HISS gives Co4Ni2Cu (P3m1) a DOS within ~0.4 eV of EF of 0.289 states/eV per atom, a degree of spin polarisation around EF of -31.24 % and a highest spin moment of any atom of 2.107 μB.